AlH(N(CH3)2)2 on the Al/Ni-terminated NiAl(110) surface by rev-vdW-DF2 → adsorption-induced change in zero-point energy 0.06 eV, q_Bader(ads) -0.07 e, work function shift on adsorption at 1 adsorbate per 0.94 nm² -1.39 eV, top harmonic vibrational frequency of the adsorbed species 2999 cm^-1
bare TiN(100), reaction [C5H4N]* + Ru(dmbd)(CO)3 → [C5H4N]Ru(dmbd)(CO)2* + CO (Ru(dmbd)(CO)3 = tricarbonyl(2,3-dimethylbutadiene)ruthenium) at a full inhibitor layer of pyridine (bound by pyridine → C5H4N* + ½ H2; 4.5 per nm²), less one molecule per cell,, 1.78 nm² cell, gas at 10 Pa by transition-state theory on r2SCAN+rVV10 (remark: not checked against measurements; from a constrained structure, not a true saddle; its electronic state is in doubt; the final products' energy is unknown; with estimated vibrations) → log10(net TOF / s⁻¹) at 150 °C, without competing reactions -45.4, log10(net TOF / s⁻¹) at 250 °C, without competing reactions -37.3, log10(net TOF / s⁻¹) at 350 °C, without competing reactions -31.7
single Pt atom on free-standing ML 1H-WSe2 with one empty Se column by RPBE on r2SCAN+rVV10 geometries (remark: the same calculation in r2SCAN+rVV10 missed its lab check; the saddle is unconfirmed) → energy at the penetration transition state, referenced to the free atom -2.05 eV, ΔETS for passing through the sheet (ref. adatom on pristine sheet) -0.31 eV
bare monoclinic HfO2(-111), ordered monolayer of the carboxylic acid C19H38O2 (R-COOH → RCOO* + H*, R = octadecyl, H* on a surface anion), 2.29 molecules per nm², 1 per cell by rev-vdW-DF2 (remark: not checked against measurements) → monolayer formation energy per molecule from the uncoated substrate and the vapor (negative values favorable) -3.89 eV, monolayer formation energy per unit area from the uncoated surface and the gas (negative if favourable) -8.9 eV/nm²
beta-gallia, vacancy–H defect pair (V_Ga–H_i), charge -2, on the Ga site with 4 O at 1.84 to 1.87 Å, the Ga site with 4 O at 1.84 to 1.87 Å and the Ga site with 4 O at 1.84 to 1.87 Å, atom: O with 1 H at 0.97 Å and 2 Ga at 1.94 Å, 1.0 Å from the defect by DFT-r2SCAN → ground-state Bader charge of O -1.31 e, defect-induced change in the Bader charge on oxygen -0.01 e
reaction 17/2 CoSi2(s) + Co(CH2CHCH2)(CO)3(g) → 19/2 CoSi(s) + 3/2 SiO2(s) + 6 SiC(s) + 5/2 H2(g) by RPBE//rev-vdW-DF2 (remark: this method missed its lab check, putting depositions too far uphill) → electronic reaction energy ΔEr -8.55 eV, reaction free energy ΔG(T = 200 °C, pi = 1 bar for each gas) -8.62 eV, reaction free energy ΔG(T = 300 °C, pi = 1 bar for each gas) -8.55 eV, reaction free energy ΔG(T = 400 °C, pi = 1 bar for each gas) -8.46 eV
InGaZnO4 in the amorphous state, Zn atom (bonded to 5 O; 3.03 Å from the defect) at an O vacancy holding one H (charge -1; as H on metal; the missing O was bonded to 3 In and 1 Zn; nearest metals Zn at 1.6 Å, In at 1.9 Å, In at 2.4 Å, In at 2.4 Å and Ga at 3.5 Å) by DFT-r2SCAN (remark: such values missed their lab check; a learned potential made the glass; metals trap two of the electrons, and in HSE06 such forms are almost never as stable as charge +1) → ⁶⁷Zn NMR quadrupolar coupling parameter C_Q 15.4 MHz, EFG asymmetry parameter η 0.05
polar dissociation of an isolated IrCl2(NH2) molecule to IrCl(NH2)⁺ and Cl⁻ by electron impact by r2SCAN-D4//ωB97X-D3(BJ) (remark: not checked against measurements) → thermochemical reaction threshold ΔE(0 K) 8.33 eV